DFT results

According to ωB97X-D3(BJ), an intermediate of the gas-phase protolysis Pt(MeCp)(CH3)2Cl + HCl → Pt(MeCp)(CH3)Cl2 + CH4 (on the singlet surface, old Pt-C bond retained and new H-C bond formed, other reacting bonds absent) has a H–C distance (bond formed in the reaction) of 1.15 Å and a MBO of the H–C bond that forms in the reaction of 0.70.